- potassium calcium cadmium oxide K2CaCd2O4 (space group C2/m): r²SCAN Cd–O nearest-neighbor distance 2.08 angstrom, Ca–O nearest-neighbor distance 2.42 angstrom, K–O nearest-neighbor distance 2.65 angstrom
- Na2Mg2O3 (space group P21/c): r²SCAN Mg–O nearest-neighbor distance 1.93 angstrom, Na–O nearest-neighbor distance 2.33 angstrom
- Sr2MgPd4Zn3 (space group P-4m2): r²SCAN Pd–Zn nearest-neighbor distance 2.54 angstrom, Mg–Pd nearest-neighbor distance 2.62 angstrom, Sr–Zn nearest-neighbor distance 3.29 angstrom
- Rh-Pd-Pt compound Rh6PdPt2 (space group P42/mnm): r²SCAN Rh–Rh nearest-neighbor distance 2.64 angstrom, Rh–Pt nearest-neighbor distance 2.68 angstrom, Pd–Pt nearest-neighbor distance 2.73 angstrom
- Y2Ir3PdGe4 (space group P-4m2): r²SCAN Ir–Ge nearest-neighbor distance 2.39 angstrom, Pd–Ge nearest-neighbor distance 2.51 angstrom, Y–Ir nearest-neighbor distance 3.18 angstrom
- C30H22Cl2CuN2O12 (space group P-1): r²SCAN+rVV10 N–H nearest-neighbor distance 1.02 angstrom, H–C nearest-neighbor distance 1.08 angstrom, C–O nearest-neighbor distance 1.26 angstrom, C–C nearest-neighbor distance 1.37 angstrom, O–Cl nearest-neighbor distance 1.44 angstrom, Cu–O nearest-neighbor distance 1.95 angstrom
- BaAgSeI (space group R-3m): r²SCAN+rVV10 Ag–Se nearest-neighbor distance 2.73 angstrom, Ba–Se nearest-neighbor distance 3.26 angstrom, Ba–I nearest-neighbor distance 3.38 angstrom
- ZnGa4Sn (space group P6/mmm): r²SCAN Ga–Ga nearest-neighbor distance 2.59 angstrom, Zn–Ga nearest-neighbor distance 2.96 angstrom, Ga–Sn nearest-neighbor distance 3.24 angstrom
- Sc-Pd-Al compound ScPd8Al2 (space group Immm): r²SCAN Pd–Al nearest-neighbor distance 2.54 angstrom, Sc–Pd nearest-neighbor distance 2.70 angstrom
- BaAu4Al4 (space group P42/nmc): r²SCAN Au–Al nearest-neighbor distance 2.57 angstrom, Ba–Au nearest-neighbor distance 3.40 angstrom
- YCdIO6 (space group P-31c): r²SCAN I–O nearest-neighbor distance 1.89 angstrom, Y–O nearest-neighbor distance 2.26 angstrom, Cd–O nearest-neighbor distance 2.36 angstrom
- SiOF2 (space group Pbcm): r²SCAN+rVV10 Si–F nearest-neighbor distance 1.57 angstrom, Si–O nearest-neighbor distance 1.60 angstrom